Au3In5Sn (space group P3m1), neutral Au-on-In antisite (site 1 of 5), 36-atom cell, from the pure elements; MACE-MPA-0 (machine-learned potential); defect formation enthalpy ΔH$_f$: 0.24 eV
Cd1 I4 V1, neutral vanadium on the I site (next to 1 Cd and 2 V) in a sheet, 36-atom cell, μ$_i$ = μ$_i$(pure element); DFT (r2SCAN) (remark: doubtful: the run may have ended in a false, metastable or unconverged electronic or spin state); defect formation enthalpy ΔH$_f$: 5.10 eV
cubic Pd7 Ru1 (space group No. 225), V$_{Pd}^{×}$ center (next to 12 Pd), Ru-rich case, periodic cell with 32 atoms; DFT (r2SCAN); defect formation enthalpy ΔH$_f$: 1.21 eV
tetragonal B1 C1 Rh1 Y1 (space group No. 129), Rh$_{i}^{×}$ center, 32-atom cell, μ$_i$ = μ$_i$(pure element); rMS-RPBEl (remark: doubtful: it includes the strain energy of another functional's geometry); defect formation enthalpy ΔH$_f$: 3.15 eV
trigonal ordered Ga$_{0.25}$Al$_{0.75}$Sb (space group No. 156), Al$_{Sb}^{×}$ center (site 4 of 4), 32-atom cell, μ$_i$ = μ$_i$(pure element); hybrid DFT (HSE06) (remark: doubtful: it includes the strain energy of another functional's geometry); defect formation enthalpy ΔH$_f$: 2.82 eV
MgMn6P4 (space group P-6m2), neutral Mg-on-P antisite (6-fold site), 33-atom cell, from the pure elements; DFT (r2SCAN); defect formation enthalpy ΔH$_f$: 3.32 eV
triclinic As7 Ga2 In5 (space group No. 1), V$_{Ga}^{×}$ center (site 2 of 2), 28-atom cell, μ$_i$ = μ$_i$(pure element); MACE-MPA-0 (machine-learned potential); defect formation enthalpy ΔH$_f$: 2.14 eV
hexagonal Ba3 N3 Ru1 (space group No. 176), N$_{i}^{×}$ center, 28-atom cell, μ$_i$ = μ$_i$(pure element); DFT (r2SCAN); defect formation enthalpy ΔH$_f$: -0.40 eV
tetragonal Al2 Ti1 V1 (space group No. 139), Ti$_{V}^{×}$ center, 36-atom cell, μ$_i$ = μ$_i$(pure element); SCAN+rVV10 (remark: doubtful: it includes the strain energy of another functional's geometry); defect formation enthalpy ΔH$_f$: -0.28 eV
monoclinic ordered Ga$_{0.875}$Al$_{0.125}$P (space group No. 8), V$_{P}^{×}$ center (site 1 of 8), 32-atom cell, μ$_i$ = μ$_i$(pure element); DFT (r2SCAN); defect formation enthalpy ΔH$_f$: 2.95 eV
monoclinic Al2 In2 N5 Sc1 (space group No. 8), In$_{Al}^{×}$ center (site 2 of 2), 30-atom cell, μ$_i$ = μ$_i$(pure element); hybrid DFT (HSE06) (remark: doubtful: it includes the strain energy of another functional's geometry); defect formation enthalpy ΔH$_f$: 3.00 eV
tetragonal Mg2 Y3 (space group No. 123), Y$_{Mg}^{×}$ center (site 1 of 2), Y-rich case, periodic cell with 40 atoms; DFT (r2SCAN); defect formation enthalpy ΔH$_f$: 0.63 eV